Crystal	Space group	System	Functional	Remark	Result
ZnGaInO₄	P2/m	Sn(In)–N(O), in the cation-ordered cell, at the In site with 6 O nearest neighbours (average bond 2.19 Å) and the O site with 3 In and 1 Zn nearest neighbours (average bond 2.12 Å), spin moment 2 μB for charge +2 and 1 μB for charge +1, with the charge-+1 state metastable	DFT (r2SCAN)	one charge is never the lowest (negative U); the pair isn't bound at some charges; one charge would lose its carrier to a band; such values missed their lab check	1D effective phonon energy ħΩ, charge +2, +2/+1 CCD 21 meV; Franck–Condon shift dFC in charge state +1, from the geometry of charge state +2 0.65 eV; Huang–Rhys factor on the q = +1 potential energy surface, starting from the q = +2 structure 17; 1D effective phonon energy ħΩ, charge +1, +2/+1 CCD 28 meV; photoluminescence linewidth at 0 K for recombination of a conduction-band electron with the defect in charge state +2 0.42 eV
alpha-Al₂O₃	R3̄c	Li(Al) center, total magnetization (μB): 0 for q = 0, 1 for q = -1	HISS	one vibration describes it poorly; such values missed their lab check	1D effective phonon energy ħΩ, charge 0, 0/-1 CCD 119 meV; Huang–Rhys factor on the q = -1 potential energy surface, starting from the q = 0 structure 110; 1D effective phonon energy ħΩ, charge -1, 0/-1 CCD 53 meV; photoluminescence linewidth at 0 K for recombination of a conduction-band electron with the defect in charge state 0 1.37 eV
monoclinic ZrO₂	P2₁/c	N(O) center, 3-coordinate O site, mean O–Zr bond length 2.09 Å, spin-only moments 1 μB (charge +4) and 0 μB (charge +3), charge +3 in a higher-lying local minimum	DFT (r2SCAN)	it has rearranged away from the named sites; one charge is never the lowest (negative U); such values missed their lab check	1D effective phonon energy ħΩ, charge +4, +4/+3 CCD 35 meV; Franck–Condon shift dFC in charge state +3, from the geometry of charge state +4 1.63 eV; Huang–Rhys factor on the q = +3 potential energy surface, starting from the q = +4 structure 30; 1D effective phonon energy ħΩ, charge +3, +4/+3 CCD 51 meV; photoluminescence linewidth at 0 K for recombination of a conduction-band electron with the defect in charge state +4 0.52 eV